DFT results

α-titanium aluminium carbide 312 | r2SCAN, intrinsic part, bands filled at 300 K | r²SCAN intrinsic SHC for a spin current polarized along its flow direction: 92 ħ/e S/cm | r2SCAN SHC: -128 ħ/e S/cm
trigonal Ca₂YSe₃ (P-3m1, No. 164) | r2SCAN, intrinsic part, bands filled at 300 K | r²SCAN intrinsic SHC for a spin current polarized along its flow direction: 0 ħ/e S/cm | r2SCAN SHC: -3 ħ/e S/cm
EuGe2-type strontium digermanide | r2SCAN, intrinsic part, bands filled at 300 K | r²SCAN intrinsic SHC for a spin current polarized along its flow direction: 13 ħ/e S/cm | r2SCAN SHC: 35 ħ/e S/cm
orthorhombic Tl₂Pd₃Se₄ (Fmmm, No. 69) | r2SCAN, intrinsic part, bands filled at 300 K | r²SCAN intrinsic SHC for a spin current polarized along its flow direction: 1 ħ/e S/cm | r2SCAN SHC: -6 ħ/e S/cm
hexagonal Zr₇Ir₃ (P6₃mc, No. 186) | r2SCAN, intrinsic part, bands filled at 300 K | r²SCAN intrinsic SHC for a spin current polarized along its flow direction: 108 ħ/e S/cm | r2SCAN SHC: -246 ħ/e S/cm
Pd5Au3 (Cmmm) | r2SCAN, intrinsic part, bands filled at 300 K | r²SCAN intrinsic SHC for a spin current polarized along its flow direction: 161 ħ/e S/cm | r2SCAN SHC: 635 ħ/e S/cm
hexagonal ReRu (P-6m2, No. 187) | r2SCAN, intrinsic part, bands filled at 300 K | r²SCAN intrinsic SHC for a spin current polarized along its flow direction: 230 ħ/e S/cm | r2SCAN SHC: -410 ħ/e S/cm
permingeatite (Cu₃SbSe₄) | r2SCAN, intrinsic part, bands filled at 300 K | r²SCAN intrinsic SHC for a spin current polarized along its flow direction: 25 ħ/e S/cm | r2SCAN SHC: 9 ħ/e S/cm
hexagonal PtAg (P-6m2, No. 187) | r2SCAN, intrinsic part, bands filled at 300 K | r²SCAN intrinsic SHC for a spin current polarized along its flow direction: 45 ħ/e S/cm | r2SCAN SHC: 1063 ħ/e S/cm
monoclinic CaBi₂ (C2/m, No. 12) | r2SCAN, intrinsic part, bands filled at 300 K | r²SCAN intrinsic SHC for a spin current polarized along its flow direction: 219 ħ/e S/cm | r2SCAN SHC: 345 ħ/e S/cm
tetragonal Nb₃Te₂ (I4/mmm, No. 139) | r2SCAN, intrinsic part, bands filled at 300 K | r²SCAN intrinsic SHC for a spin current polarized along its flow direction: 188 ħ/e S/cm | r2SCAN SHC: 5 ħ/e S/cm
hexagonal Ta₅Si₃N (P6₃/mcm, No. 193) | r2SCAN, intrinsic part, bands filled at 300 K | r²SCAN intrinsic SHC for a spin current polarized along its flow direction: 18 ħ/e S/cm | r2SCAN SHC: -396 ħ/e S/cm
orthorhombic Zr₃GaC (Cmcm, No. 63) | r2SCAN, intrinsic part, bands filled at 300 K | r²SCAN intrinsic SHC for a spin current polarized along its flow direction: 49 ħ/e S/cm | r2SCAN SHC: -63 ħ/e S/cm
hexagonal Pt₂B (P6₃/mmc, No. 194) | r2SCAN, intrinsic part, bands filled at 300 K | r²SCAN intrinsic SHC for a spin current polarized along its flow direction: 775 ħ/e S/cm | r2SCAN SHC: 1041 ħ/e S/cm
Cr2B (I4/mcm) | r2SCAN, intrinsic part, bands filled at 300 K | r²SCAN intrinsic SHC for a spin current polarized along its flow direction: 74 ħ/e S/cm | r2SCAN SHC: -224 ħ/e S/cm
hexagonal YPtAs (P6₃/mmc, No. 194) | r2SCAN, intrinsic part, bands filled at 300 K | r²SCAN intrinsic SHC for a spin current polarized along its flow direction: 16 ħ/e S/cm | r2SCAN SHC: 113 ħ/e S/cm
LaTe5 (Cmcm) | r2SCAN, intrinsic part, bands filled at 300 K | r²SCAN intrinsic SHC for a spin current polarized along its flow direction: 126 ħ/e S/cm | r2SCAN SHC: 52 ħ/e S/cm
tetragonal ScTa₄C₄ (I4/m, No. 87) | r2SCAN, intrinsic part, bands filled at 300 K | r²SCAN intrinsic SHC for a spin current polarized along its flow direction: 302 ħ/e S/cm | r2SCAN SHC: -538 ħ/e S/cm
monoclinic K₄Nb₁₅O₂₄ (C2/m, No. 12) | r2SCAN, intrinsic part, bands filled at 300 K | r²SCAN intrinsic SHC for a spin current polarized along its flow direction: 121 ħ/e S/cm | r2SCAN SHC: -73 ħ/e S/cm
PdAu4 (C2/m) | r2SCAN, intrinsic part, bands filled at 300 K | r²SCAN intrinsic SHC for a spin current polarized along its flow direction: 51 ħ/e S/cm | r2SCAN SHC: 433 ħ/e S/cm
A15 Mo3Sn (Pm-3n) | r2SCAN, intrinsic part, bands filled at 300 K | r²SCAN intrinsic SHC for a spin current polarized along its flow direction: 0 ħ/e S/cm | r2SCAN SHC: -218 ħ/e S/cm
trigonal YAl₂Ge₂ (P-3m1, No. 164) | r2SCAN, intrinsic part, bands filled at 300 K | r²SCAN intrinsic SHC for a spin current polarized along its flow direction: 7 ħ/e S/cm | r2SCAN SHC: -6 ħ/e S/cm
trigonal NaRhTe₂ (P-3m1, No. 164) | r2SCAN, intrinsic part, bands filled at 300 K | r²SCAN intrinsic SHC for a spin current polarized along its flow direction: 10 ħ/e S/cm | r2SCAN SHC: -2 ħ/e S/cm
tetragonal Li₂ThAu₄ (I4/mmm, No. 139) | r2SCAN, intrinsic part, bands filled at 300 K | r²SCAN intrinsic SHC for a spin current polarized along its flow direction: 95 ħ/e S/cm | r2SCAN SHC: 220 ħ/e S/cm